First-principles data

At the rev-vdW-DF2 level, the Rh_n cluster (n = 2) on Si(100)-(2×1) precovered with one NH2 + H pair per dimer, all NH2 on a single side of the dimer row (lowest-energy configuration found, surface reaction allowed) (remark: the same calculation in r2SCAN+rVV10 missed its lab check; may include a change of the surface itself; an atom lies within the surface; it reacts with the surface, and a lower structure may well be missing) shows an energy per atom relative to the bulk metal of 0.71 eV and a binding energy per atom against free atoms (positive if bound) of 5.40 eV. According to rev-vdW-DF2, a 5-atom Ru cluster on α-cristobalite SiO2(101) with 4.9 F per nm² (lowest form found, unreacted with the surface) (remark: the same calculation in r2SCAN+rVV10 missed its lab check; rests on an intact structure that is metastable against reacting with the surface) has an energy per atom relative to the bulk metal of 3.25 eV, a binding energy per atom against free atoms (positive if bound) of 3.91 eV and an energy to split into adsorbed clusters of 3 and 2 atoms of 6.22 eV. At the DFT (PBEsol) level, a 3-atom Ru cluster on bare monoclinic HfO2(-111) (lowest form found, unreacted with the surface) (remark: the same calculation in r2SCAN+rVV10 missed its lab check; the flat form isn't level) shows an energy per atom relative to the bulk metal of 3.17 eV and a binding energy per atom against free atoms (positive if bound) of 4.60 eV. According to RPBE, a 5-atom W cluster on TiN(111), with a full layer of O in the places of the next N, and H on one O in three (lowest-lying isomer found, unreacted with the support) (remark: the same calculation in r2SCAN+rVV10 missed its lab check; rests on an intact structure that is metastable against reacting with the surface; an idealized termination) has an energy per atom relative to the bulk metal of 3.16 eV, a binding energy per atom against free atoms (positive if bound) of 4.49 eV and an energy to split into adsorbed clusters of 3 and 2 atoms of 5.60 eV. At the r2SCAN+rVV10 level, a 3-atom W cluster on the bare α-MoO3(010) surface (lowest-lying isomer found, unreacted with the support) (remark: this method missed its lab check; may include a change of the surface itself; an atom lies within the surface; rests on an intact structure that is metastable against reacting with the surface) shows an energy per atom relative to the bulk metal of 1.56 eV and a binding energy per atom against free atoms (positive if bound) of 6.80 eV. According to rev-vdW-DF2, Mo_5 cluster on monolayer MoTe2 (lowest-lying isomer found, unreacted with the support) (remark: the same calculation in r2SCAN+rVV10 missed its lab check) has an energy per atom relative to the bulk metal of 2.81 eV and a binding energy per atom against free atoms (positive if bound) of 3.95 eV. According to DFT (PBEsol), cluster of 4 Ag atoms on freestanding single-layer MoS2 with one S vacancy per 16 top-layer S sites (lowest-lying isomer found, unreacted with the support) (remark: the same calculation in r2SCAN+rVV10 missed its lab check) has an energy per atom relative to the bulk metal of 0.98 eV and a binding energy per atom against free atoms (positive if bound) of 2.11 eV. According to r2SCAN+rVV10, Pt_6 on clean distorted-cubic TaN(100) (lowest-lying isomer found, unreacted with the support) (remark: this method missed its lab check; the slab's magnetism may be an artefact; a soft, vacancy-free slab, unlike the real crystal) has an energy per atom relative to the bulk metal of 0.24 eV, a binding energy per atom against free atoms (positive if bound) of 5.87 eV and an energy to split into adsorbed clusters of 3 and 3 atoms of 1.73 eV.